{"compound": "AgHfO5As", "space_group": "C2/c", "method": "r2SCAN", "electron density of states mass [m_e]": 0.46, "effective density of conduction states at 300 K [per cm³]": 7.8e+18, "distance to the next conduction band [eV]": 1.47, "hole mass [m_e]": 8.9, "hole density of states mass [m_e]": 8.4, "effective density of valence states at 300 K [per cm³]": 6.1e+20}